We ran r2SCAN-D4//ωB97X-D3(BJ) on electron-impact ion-pair formation from gas-phase CHF$_2$CN giving CF$_2$CN⁺ and H⁻ (parent molecule: difluoroacetonitrile) (remark: not checked against measurements) and found that its 0 K thermochemical threshold energy is 12.66 eV. When the reaction AlMe3 → C3H8Al* + H* (by C-H scission; AlMe3 = trimethylaluminium) at a full inhibitor layer of acetic acid (bound by AcOH → C2H3O2* + ½ H2; 7.4 per nm²) on bare tungsten(110) (simulation cell cross-section 1.48 nm²) is calculated with r2SCAN+rVV10 (remark: the inhibitors move aside, over an unknown barrier), the q$_{Bader}$ of the reacting W atom at the transition state is 0.46 e, the q$_{Bader}$ of the reacting C atom at the transition state is -1.02 e and the q$_{Bader}$ of the reacting H atom at the transition state is -0.22 e. We ran RPBE//rev-vdW-DF2 on the reaction MoOCl4(g) + 5/2 Si2H6(g) → MoSi2(s) + 2 SiCl2(g) + SiO(g) + 15/2 H2(g) (remark: this method missed its lab check, putting depositions too far uphill) and found that its ΔE$_{elec}$ of reaction is 0.18 eV, its Gibbs free energy change at 200 °C for gaseous reactants and products each at 1 bar is -4.11 eV, its Gibbs free energy change at 300 °C for gaseous reactants and products each at 1 bar is -4.92 eV and its Gibbs free energy change at 400 °C for gaseous reactants and products each at 1 bar is -5.73 eV. We ran r2SCAN meta-GGA on slip by 1/2[1-10] on (111) in CoSi2 (space group Fm-3m) (between atomic planes 1.57 Å apart, under 2% tensile biaxial strain in the plane) and found that its magnitude of the slip vector is 3.834 Å. When a Zn atom (bonded to 5 O; 3.06 Å from the defect) at interstitial H (charge -1; as H on metal; nearest metals In at 1.9 Å, In at 2.1 Å, Ga at 2.2 Å, Zn at 3.0 Å and Zn at 3.1 Å) in amorphous indium gallium zinc oxide with an atomic ratio of In:Ga:Zn = 5:1:3 is calculated with r2SCAN meta-GGA (remark: not checked against measurements; a learned potential made the glass; usually not the lowest form at this charge; without the cell's charged background, about 0.2 eV higher per unit of positive charge; with the core hole its sign may differ), the initial-state Zn 1s core-level binding energy shift relative to the Zn average in the defect-free film is 0.02 eV and the change in the atom's initial-state Zn 1s binding energy on introducing the defect is 0.21 eV. We ran transition-state theory on rev-vdW-DF2//r2SCAN+rVV10 on the reaction [C4H8O]H* + Ru(EtCp)2 → [C4H8O]Ru(EtCp)* + EtCpH (Ru(EtCp)2 = bis(ethylcyclopentadienyl)ruthenium) at a full inhibitor layer of butanal (bound by butanal + H* → C4H9O*; 3.0 per nm²), less one molecule per cell, on hydroxylated ZrO$_2$($\bar{1}$11) in the monoclinic phase, with 4.5 bridging OH/nm² (1.33 nm² surface unit cell, gas-phase pressure of 10 Pa) (remark: not checked against measurements; an unconfirmed saddle; with estimated vibrations) and found that its log10 of the rate constant from the adsorbed state in s⁻¹ at 250 °C is -12.1. We ran r2SCAN meta-GGA on MgCuSn (space group F-43m) (remark: not checked against measurements) and found that its Fermi surface area (both spin channels included) is 28.6 Å⁻², its average Fermi velocity is 11.1 ×10⁵ m/s and its density of states at the Fermi level is 0.328 states/(eV atom). We ran r2SCAN meta-GGA on an O atom (bonded to 2 In, 1 Ga and 1 Zn; 2.84 Å from the defect) at an O vacancy holding two H (charge 0; as two H on metals; the missing O was bonded to 2 Ga and 1 Zn; nearest metals Ga at 1.9 Å, Zn at 2.1 Å, Ga at 2.2 Å, In at 3.4 Å and Ga at 3.7 Å) in underdense amorphous InGaZnO$_4$ of density 5.24 g/cm³ (remark: not checked against measurements; a learned potential made the glass; with the core hole its sign may differ) and found that its initial-state O 1s core-level binding energy shift relative to the O average in the defect-free film is 0.05 eV and its change in the atom's initial-state O 1s binding energy on introducing the defect is 0.04 eV. We ran r2SCAN-D4//ωB97X-D3(BJ) on the gas-phase dissociative ionization e⁻ + TaCl4(OPh) → TaCl3(OPh) + Cl⁺ + 2 e⁻ (remark: not checked against measurements) and found that its 0 K thermochemical threshold energy is 17.06 eV. We ran rev-vdW-DF2 on r2SCAN+rVV10 geometries on Re single atom on pristine 1T-phase HfSe$_2$ monolayer, free-standing (remark: the same calculation in r2SCAN+rVV10 missed its lab check; may not be converged; a second code binds it more weakly) and found that its adsorption energy at the most stable site, relative to the isolated atom (positive = bound) is 4.23 eV and its saddle-point energy for permeation relative to the free atom is -3.09 eV. When interstitial Cl in HfSi2 (space group Cmcm) is calculated with DFT (PBEsol) (remark: not checked against measurements; a host atom left its site as it relaxed), the ΔE$_f$ relative to the most stable Cl site (Hf-rich limit set by E$_f$ = 0 for a native defect) is 3.72 eV, the ΔE$_f$ relative to the most stable Cl site (Si-rich limit set by E$_f$ = 0 for a native defect) is 2.49 eV and the E$_f$ − E$_f$,min for Cl sites at mid-range chemical potentials is 3.11 eV. We ran HSE06 hybrid DFT on the point defect Al$_{\mathrm{i}}$ in sapphire (aluminum(III) oxide) (charge-state-specific ground-state geometry) (remark: not checked against measurements) and found that its hydrostatic strain-induced shift in formation energy for charge state q = +1 at ΔV/V = -1.5%, with E$_F$ at the valence band maximum is 523 meV, its hydrostatic strain-induced shift in formation energy for charge state q = +1 at ΔV/V = +1.5%, with E$_F$ at the valence band maximum is -513 meV, its strain-induced shift in formation energy under -2% in-plane biaxial strain on (001), q = +1, E$_F$ = E$_{VBM}$ is 969 meV, its strain-induced shift in formation energy under +2% in-plane biaxial strain on (001), q = +1, E$_F$ = E$_{VBM}$ is -720 meV, its ΔE$_f$ (q = +1, E$_F$ = E$_{VBM}$) at -1% strain under uniaxial stress along [100] is 161 meV and its ΔE$_f$ (q = +1, E$_F$ = E$_{VBM}$) at +1% strain under uniaxial stress along [100] is -140 meV. When an O atom (bonded to 2 Ga and 2 Zn at 1.89 to 2.33 Å) in amorphous indium gallium zinc oxide with an atomic ratio of In:Ga:Zn = 1:4:1 (pristine, quenched model 2) is calculated with r2SCAN with semicore states (remark: such values missed their lab check; a learned potential made the glass), the C_Q(¹⁷O) is -3.66 MHz. We ran ωB97X-D3(BJ) on the reactant complex for gas-phase abstraction from MoCl$_5$ by SiCl$_3$ to give MoCl$_4$ and SiCl$_4$ (2S+1 = 3) and found that its relative entropy at 298 K and 1 bar (vs. separated reactants) is -161.4 J/(mol K), its Σq_Hirshfeld (atoms of reactant 1) is -0.01 e and its excess of spin-up over spin-down electrons on the first reactant's atoms is 1.00. When an unsupported 3-cation-layer HfO$_2$ (111) slab cleaved from the monoclinic P21/c phase (4 O removed per 49 Å² of each surface, with 2 F added in place of each) is calculated with r2SCAN+rVV10 (remark: the same calculation in HSE06 missed its lab check; the k-mesh can miss a band edge), the ionization energy from the bulk VBM averaged over both surfaces is 9.75 eV. When Hf(NH)Cl$_3$(a) → HfCl$_3$(a) + NH(a), HfN(100), Hf/N termination is calculated with rev-vdW-DF2 (remark: this method missed its lab check; only an estimate, as no saddle converged), the activation energy from the adsorbed reactant is 2.46 eV. We ran ωB97M-V//ωB97X-D3(BJ) on the gas-phase dissociative ionization e⁻ + Ir(MeCp)(chd) → Ir(MeCp)⁺ + chd + 2 e⁻ (chd: 1,3-cyclohexadiene) (remark: not checked against measurements) and found that its 0 K thermochemical threshold energy is 11.01 eV. We ran DFT (PBEsol) on polar Pca2₁ orthorhombic Hf$_{0.5}$Zr$_{0.5}$O$_2$ (film orientation (111), biaxial strain +1%, alloy model: one Hf$_{16}$Zr$_{16}$O$_{64}$ SQS, domain state: single, tensor axes: 1 = long axis, 3 = P direction from the fluorite reference) (remark: not checked against measurements) and found that its effective thin-film piezoelectric coefficient d$_{33}$,f (substrate-clamped, along the surface normal) is -1.64 pm/V. We ran B3LYP-D4/C-PCM with no outer waters on aqueous C10H12N2O8⁴⁻ (singlet; ligand, in any protonation state: ethylenediaminetetraacetate) and found that its ZPE is 605.6 kJ/mol. When the gas-phase dissociative ionization e⁻ + CFI3 → CFI2⁺ + I + 2 e⁻ is calculated with CCSD(T)//ωB97X-D3(BJ), the 0 K thermochemical threshold energy is 9.43 eV. We ran r2SCAN+rVV10 on a surface Mo atom (bonded to 10 Mo, and to F and N of the adsorbate; 0.1 Å above the adsorbate-free surface's top heavy atom) beside reacted NF3 (split into N (on Mo) and 3 × F (on Mo)) on bare Mo(110) (coverage 0.89 per nm²) (remark: other products may be lower) and found that its lower end of the Mo–Mo bond-length range is 2.64 Å, its maximum bond distance r$_{max}$(Mo–Mo) is 3.18 Å, its d(Mo–F_ads) is 2.26 Å and its d(Mo–N_ads) is 2.40 Å. We ran HSE06 hybrid DFT on a C$_{\mathrm{i}}$-C$_{\mathrm{i}}$ pair in 4H-carborundum (4H polytype, charge +1, spin 1/2, about Cs symmetry, nucleus: C with 1 C at 1.43 Å and 3 Si at 1.83 to 1.86 Å, 2.38 Å from the atom with the most spin) and found that its A$_{iso}$(¹³C) is 9.25 MHz, its dipolar ¹³C hyperfine coupling constant T (A∥ = a$_{iso}$ + 2T) is 9.99 MHz, its N↑ − N↓ in the atom's Voronoi cell is 0.082 electrons, its integrated s spin density inside the atomic PAW sphere is 0.003 electrons and its atomic p spin population ρ$_p$ (PAW sphere) is 0.054 electrons. We ran optB88-vdW//rev-vdW-DF2 on the reaction of adsorbed HfCl$_4$ with adsorbed H to form adsorbed HfCl$_3$ and HCl on the Si-terminated (210) surface of HfSi (lattice constants b < c < a) (remark: the same calculation in rev-vdW-DF2 missed its lab check; a reactant or product has no intact minimum) and found that its transition-state energy relative to the separately adsorbed reactants is 2.13 eV. We ran RPBE on rescaled r2SCAN geometries on an extra H atom in amorphous TiSi (in one cell, at the most stable site, with nearby atoms Ti 1.86, Ti 1.86, Ti 1.90, Ti 1.91 Å away, without zero-point energy) (remark: not checked against measurements; a learned potential made the glass) and found that its solution energy per atom at the most stable site relative to H$_2$ gas is -0.28 eV.